* Au4Cu (space group I4/mmm, No. 139), (101) face, 8.5 Å slab: HSE06 hybrid DFT density of states within about 0.2 eV of the Fermi energy 0.277 states/eV per atom
* Tl2PbZrS4 (space group C2/c, No. 15), neutral H interstitial (H_i), 32-atom host supercell: r2SCAN meta-GGA displacement d_max of the most displaced host atom 0.323 angstrom
* Hf2TaNbO8 (space group Cmm2), (010) surface, 10.2 Å film: r2SCAN meta-GGA (remark: doubtful: a label or description may not fit the structure that was computed) electron work function 3.42 eV
* LaCo2SiP (space group I4mm, No. 107), neutral O interstitial (O_i), 25-atom host supercell: GGA-PBEsol density of states within about 0.4 eV of the Fermi energy 0.672 states/eV per atom, spin polarisation near the Fermi level 13.82 %, cell spin magnetic moment 5.349 μ_B, largest local magnetic moment (spin contribution) 0.729 μ_B
* BaNb2O6 (space group Pbam): MACE-MPA-0+D3(BJ) (machine-learned potential) (remark: without LO-TO splitting) ω_max(Γ) 826 cm⁻¹
* Hf5Fe4Pd (space group P4/mmm, No. 123): GGA-PBEsol computed bandgap energy 0.00 eV
* In5Al2As7 (space group I-4m2), Ti substituting for In (site 3 of 3), 1 in 10: DFT-LDA (remark: doubtful: it includes the strain energy of another functional's geometry) substitutional energy 0.50 eV
* CoPTe (space group Pmn2_1, No. 31), (100) face, 9.0 Å slab: r2SCAN meta-GGA density of states within about 0.2 eV of the Fermi energy 0.481 states/eV per atom
* Sn4Se5 (space group I4/m, No. 87): MS-B86bl density of states within about 0.4 eV of the Fermi energy 0.442 states/eV per atom
* CoPtSi2 (space group P2_1, No. 4): r2SCAN meta-GGA V/N 12.5 A^3/atom
* Pd2AgCuIn (space group R3m, No. 160), Bi incorporated on the Ag sublattice (Bi_Ag), substitution level 1/7: r2SCAN meta-GGA density of states within about 0.4 eV of the Fermi energy 0.447 states/eV per atom
* C3S (space group P6_3mc, No. 186), neutral Ca vacancy (V_Ca), 36-site supercell, all Δμ = 0 relative to the elemental phases: GGA-PBEsol (remark: doubtful) formation energy E_f 7.70 eV
* CdHgS2 (space group R3m, No. 160), (11-20) face, 6.2 Å slab: PET-OMAD-S (machine-learned potential) specific surface energy 0.35 J/m2
* La2RhNiB2N2 (space group P-4m2, No. 115), Al incorporated on the B sublattice (Al_B), Al doping level: 12.5%: DFT-LDA density of states within about 0.4 eV of the Fermi energy 0.321 states/eV per atom
* ScZr4Co5 (space group P4/mmm), (101) surface, 9.2 Å film: GGA-PBEsol specific surface energy 2.28 J/m2
* Cd4HgSe5 (space group R3m), (11-20) surface, 6.5 Å film: GGA-PBEsol EA 4.28 eV